DFT results

Q: What does optB88-vdW give for InAl7PAs7 in #8?
A: The calculated maximum bandgap in the neighbourhood of the Fermi energy is 1.602 eV and the calculated energy gap between occupied and unoccupied states is 1.602 eV.

When PdNiF6 (R-3) is measured, the saturation moment per atom is 0.177 μB (LiSbF6 type, 4.2 K, magnetization vs 1/H).
Q: What does BEEF-vdW give for PdNiF6 in #148?
A: The net spin moment is 0.25 μB/atom.

Q: What does TASK give for Na4SiCN4 in #12?
A: The electron effective mass is 0.74 m0.

Task: estimate the GGA-PBEsol result for Sr2MoWO6 in #12 (remark: doubtful).
Answer: ⟨dNN⟩ 2.118 Å

Task: estimate the r²SCAN result for a substitutional lead impurity at the gallium site (PbGa) in LaGa2 in #227 (6.25% Pb-doped).
Answer: D(E) averaged from about 0.4 eV below to about 0.4 eV above EF 0.520 states/eV per atom

Q: What does r²SCAN+rVV10 give for Ge2O3 in #148?
A: The hole eff. mass (directional harmonic avg.) is 0.676 m0 and the median of the optical transition energies is 8.053 eV.

Q: What does GGA-PBEsol give for V9Cu in #65 (remark: without LO-TO splitting)?
A: The top zone-centre optical mode is 268 1/cm.

Task: estimate the PET-OMat-S (machine-learned potential) result for CsZnAs in #187.
Answer: average volume per atom 32.0 A^3/atom

Task: estimate the PBEsol+DMFT result for TiCo2Ni3Al4 in #99.
Answer: maximum dynamically screened moment of a d shell in the paramagnetic state 0.275 μ_B and highest instantaneous on-site magnetic moment of the d electrons 1.633 μ_B

Q: What does GGA-PBEsol give for MgLaRu (10-10) in #189 (slab thickness = 6.3 Å)?
A: The specific surface energy is 0.98 J/m^2.

Task: estimate the r²SCAN-L result for a substitutional lithium impurity at the molybdenum site (LiMo) in Mo2GaC MAX phase in #194 (1 out of 16).
Answer: D(E) averaged from about 0.4 eV below to about 0.4 eV above EF 0.547 states/eV per atom

Task: estimate the HSE06 result for the (100) surface of LaPtInGa2 in P4/nmm (6.6 Å film) (remark: doubtful: it includes the strain energy of another functional's geometry).
Answer: specific surface energy 1.06 J/m^2